Simulation summary

Calculations on Au2O(CO3) [P-1] with r2SCAN+rVV10 yield a crystallographic density Dx of 8.13 g/cm³, an E_hull (compound itself excluded from the hull) of 83 meV per atom and an atomisation energy per atom of 4.41 eV/atom.
Calculations on Li2ErYTe4 [R-3m] with rev-vdW-DF2 yield a crystallographic density Dx of 5.79 g/cm³.
With r2SCAN+rVV10, we obtain for Ni8Mn15Si6 [Fm-3m, cubic] a crystallographic density Dx of 6.69 g/cm³, an E_hull (compound itself excluded from the hull) of 103 meV per atom, an atomisation energy per atom of 4.45 eV/atom and a DOS at the Fermi level of 0.59 per eV per atom.
Calculations on AlLiC [F-43m, cubic] with r2SCAN+rVV10 yield a crystallographic density Dx of 2.61 g/cm³, an E_hull (compound itself excluded from the hull) of 27 meV per atom and an atomisation energy per atom of 4.57 eV/atom.
Calculations on PtPdNi4 [C2/m, monoclinic] with r²SCAN yield a crystallographic density Dx of 12.13 g/cm³ and an E_hull (compound itself excluded from the hull) of 38 meV per atom.
Calculations on BaCsAsP6 [P2_1/m, monoclinic] with GGA-PBEsol yield a crystallographic density Dx of 3.18 g/cm³.
Calculations on Ga5Na3O9 [C2, monoclinic] with r²SCAN yield a crystallographic density Dx of 4.86 g/cm³, an E_hull (compound itself excluded from the hull) of 98 meV per atom and an atomisation energy per atom of 4.50 eV/atom.
With r2SCAN+rVV10, we obtain for AlScTlF7 [P-1, triclinic] (nonmagnetic calculation) a crystallographic density Dx of 5.00 g/cm³ and an atomisation energy per atom of 5.34 eV/atom.
With GGA-PBE, we obtain for Ta2Hf3Mn2O13 [Cm, monoclinic] a crystallographic density Dx of 7.28 g/cm³, an E_hull (compound itself excluded from the hull) of 26 meV per atom and an atomisation energy per atom of 7.01 eV/atom.
With r²SCAN, we obtain for Rb2Na3N15 [P-1, triclinic] a crystallographic density Dx of 2.20 g/cm³, an E_hull (compound itself excluded from the hull) of 22 meV per atom and an atomisation energy per atom of 3.96 eV/atom.
Calculations on Re4B [P6_3/mmc, hexagonal] (nonmagnetic calculation) with r²SCAN yield a crystallographic density Dx of 19.12 g/cm³, an atomisation energy per atom of 7.21 eV/atom and a DOS at the Fermi level of 0.61 per eV per atom.
Calculations on TaO2F [P21/c] with r2SCAN+rVV10 yield a crystallographic density Dx of 7.86 g/cm³, an E_hull (compound itself excluded from the hull) of 37 meV per atom and an atomisation energy per atom of 6.97 eV/atom.